We ran DFT-r2SCAN on Cr1 Pd2 Se4 (P4122, No. 91) and found that its mean Bader basin volume (Pd) is 18.8 Å³, its mean Bader basin volume (Cr) is 10.7 Å³ and its mean Bader basin volume (Se) is 24.2 Å³.